Simulation summary

When TaPtS₂Se₂ (P-3m1, No. 164) is calculated with GGA-PBE, the density of states within about 0.2 eV of the Fermi level is 0.337 states/eV per atom.
When Lu₆AuCd (Pm-3, No. 200) (at 4 GPa) is calculated with GGA-PBEsol, the density of states within about 0.2 eV of the Fermi level is 1.212 states/eV per atom.
When TiVP₂ (Imm2, No. 44) (+2.4% biaxial strain in (010), no Poisson relaxation) is calculated with r²SCAN, the density of states within about 0.2 eV of the Fermi level is 0.520 states/eV per atom, the mean Fermi velocity is 2.060 10⁵ m/s, the spin polarisation near the Fermi level is -33.83 %, the largest spin moment on one atom is 0.732 μB, the energy relative to the unstrained cell is 16.07 meV/atom and the mean in-plane stress, positive in tension is 7.362 GPa.
When Zr₃C₂ (P6₃/mmc, No. 194) is calculated with r²SCAN, the density of states within about 0.2 eV of the Fermi level is 0.230 states/eV per atom.
When W₃Ag (P2/m, No. 10) is calculated with r²SCAN, the density of states within about 0.2 eV of the Fermi level is 0.611 states/eV per atom.
We ran GGA-PBEsol on Hf₃Zr₂N₅ (R-3m, No. 166) (+2% uniaxial deformation along [1-100]) and found that its density of states within about 0.2 eV of the Fermi level is 0.322 states/eV per atom, its energy relative to the unstrained cell is 5.017 meV/atom and its uniaxial stress, positive in tension is 7.124 GPa.
When Ta₂NbSe₂Te₄ (Cm, No. 8) is calculated with LDA, the density of states within about 0.2 eV of the Fermi level is 0.351 states/eV per atom.
When NbReS₂Se₂ (P-6m2, No. 187) (-2% uniaxial deformation along [1-100]) is calculated with r2SCAN+D3(BJ), the density of states within about 0.2 eV of the Fermi level is 0.658 states/eV per atom, the energy relative to the unstrained cell is 2.183 meV/atom and the uniaxial stress, positive in tension is -2.034 GPa.
We ran PW91 on Zr4Se3S (Pm-3m) (remark: doubtful) and found that its density of states within about 0.2 eV of the Fermi level is 0.807 states/eV per atom.
We ran rev-vdW-DF2 on Pd₂CuSn (P-6m2, No. 187) and found that its density of states within about 0.2 eV of the Fermi level is 0.404 states/eV per atom and its mean Fermi velocity is 6.303 10⁵ m/s.
When Ti3PtSi4 (Pm) (+3% biaxial strain in the (001) plane) is calculated with GGA-PBE, the density of states within about 0.2 eV of the Fermi level is 0.706 states/eV per atom, the energy relative to the unstrained cell is 14.03 meV/atom and the mean in-plane stress, positive in tension is 4.774 GPa.
When Heusler Ni₂MnSn (Fm-3m, No. 225) is calculated with r²SCAN, the density of states within about 0.2 eV of the Fermi level is 0.521 states/eV per atom, the mean Fermi velocity is 5.635 10⁵ m/s, the spin polarisation near the Fermi level is -24.35 % and the largest spin moment on one atom is 3.844 μB.